Simulation summary

With r²SCAN shifted to the HSE06 gap, we obtain for CeCuOTe in P21/m a theoretical absorption edge offset above E_g of 0.21 eV, a direct-transition absorption onset at α = 10 × 10⁴ cm⁻¹ of 3.24 eV, a 589 nm absorption coefficient due to k-conserving transitions of 0.00 per μm and a theoretical maximum power conversion efficiency of a 0.5 μm thick solar cell from direct absorption of 15.7 %.

Calculations on AlSbSe3 in Cmc2_1, no. 36 with r²SCAN+rVV10 shifted to the HSE06 gap yield a theoretical absorption edge offset above E_g of 0.19 eV, a direct-transition absorption onset at α = 10 × 10⁴ cm⁻¹ of 2.53 eV, a 589 nm absorption coefficient due to k-conserving transitions of 0.00 per μm and a theoretical maximum power conversion efficiency of a 0.5 μm thick solar cell from direct absorption of 16.6 %.

With r²SCAN+rVV10 shifted to the HSE06 gap, we obtain for Na2NbBr6 in R-3, no. 148 a theoretical absorption edge offset above E_g of 0.13 eV, a direct-transition absorption onset at α = 10 × 10⁴ cm⁻¹ of 1.55 eV, a 589 nm absorption coefficient due to k-conserving transitions of 0.00 per μm and a theoretical maximum power conversion efficiency of a 0.5 μm thick solar cell from direct absorption of 11.2 %.

With r²SCAN+rVV10 shifted to the HSE06 gap, we obtain for K3LiPa2Se6 in C2/m, no. 12 a theoretical absorption edge offset above E_g of 0.00 eV, a direct-transition absorption onset at α = 10 × 10⁴ cm⁻¹ of 4.33 eV, a 589 nm absorption coefficient due to k-conserving transitions of 0.00 per μm and a theoretical maximum power conversion efficiency of a 0.5 μm thick solar cell from direct absorption of 10.3 %.

With r²SCAN shifted to the HSE06 gap, we obtain for Li3NbO4 in I4/mmm, no. 139 a theoretical absorption edge offset above E_g of 1.82 eV, a direct-transition absorption onset at α = 10 × 10⁴ cm⁻¹ of 4.55 eV, a 589 nm absorption coefficient due to k-conserving transitions of 0.00 per μm and a theoretical maximum power conversion efficiency of a 0.5 μm thick solar cell from direct absorption of 0.4 %.

Calculations on Ra2YCu2CoO7 in Pmmm, no. 47 with r²SCAN+U shifted to the HSE06 gap yield a theoretical absorption edge offset above E_g of 0.59 eV, a direct-transition absorption onset at α = 10 × 10⁴ cm⁻¹ of 2.45 eV, a 589 nm absorption coefficient due to k-conserving transitions of 0.086 per μm and a theoretical maximum power conversion efficiency of a 0.5 μm thick solar cell from direct absorption of 12.8 %.

With r²SCAN+U shifted to the HSE06 gap, we obtain for Sr2BiCoO6 in I4/m, no. 87 a theoretical absorption edge offset above E_g of 0.63 eV, a direct-transition absorption onset at α = 10 × 10⁴ cm⁻¹ of 2.92 eV, a 589 nm absorption coefficient due to k-conserving transitions of 0.00 per μm and a theoretical maximum power conversion efficiency of a 0.5 μm thick solar cell from direct absorption of 7.4 %.

With r²SCAN shifted to the HSE06 gap, we obtain for Ag5Cl2F3 in C2/m, no. 12 a theoretical absorption edge offset above E_g of 1.00 eV, a direct-transition absorption onset at α = 10 × 10⁴ cm⁻¹ of 3.91 eV, a 589 nm absorption coefficient due to k-conserving transitions of 0.18 per μm and a theoretical maximum power conversion efficiency of a 0.5 μm thick solar cell from direct absorption of 9.0 %.

Calculations on RbNa2MnCl6 in P1 with r²SCAN+U+rVV10 shifted to the HSE06 gap yield a theoretical absorption edge offset above E_g of 0.07 eV, a direct-transition absorption onset at α = 10 × 10⁴ cm⁻¹ of 2.69 eV, a 589 nm absorption coefficient due to k-conserving transitions of 0.00 per μm and a theoretical maximum power conversion efficiency of a 0.5 μm thick solar cell from direct absorption of 17.0 %.

Calculations on BiOAt in P4/nmm, no. 129 with r²SCAN shifted to the HSE06 gap with spin–orbit coupling yield a theoretical absorption edge offset above E_g of 0.08 eV, a direct-transition absorption onset at α = 10 × 10⁴ cm⁻¹ of 1.68 eV, a 589 nm absorption coefficient due to k-conserving transitions of 18 per μm and a theoretical maximum power conversion efficiency of a 0.5 μm thick solar cell from direct absorption of 23.4 %.

Calculations on KAuBr2Cl2 in C2/c, no. 15 with r²SCAN+rVV10 shifted to the HSE06 gap yield a theoretical absorption edge offset above E_g of 0.11 eV, a direct-transition absorption onset at α = 10 × 10⁴ cm⁻¹ of 2.45 eV, a 589 nm absorption coefficient due to k-conserving transitions of 0.00 per μm and a theoretical maximum power conversion efficiency of a 0.5 μm thick solar cell from direct absorption of 13.0 %.

With r²SCAN shifted to the HSE06 gap, we obtain for Ca6P2NCl3 in C2/m, no. 12 a theoretical absorption edge offset above E_g of 0.30 eV, a direct-transition absorption onset at α = 10 × 10⁴ cm⁻¹ of 3.11 eV, a 589 nm absorption coefficient due to k-conserving transitions of 0.00 per μm and a theoretical maximum power conversion efficiency of a 0.5 μm thick solar cell from direct absorption of 6.5 %.